Computed values

DFT-r2SCAN run on CdSb2 (I4_122), neutral native Cd interstitial, 24-atom cell finished: largest displacement of a host atom = 0.305 Å
r2SCAN+rVV10 run on ordered Hf0.5Ti0.5S2 (P2_1/m), neutral S monovacancy (next to 2 Hf and 1 Ti), 36-atom cell finished: cell spin magnetic moment = 2 Bohr magnetons, maximum site-projected spin moment = 0.339 Bohr magnetons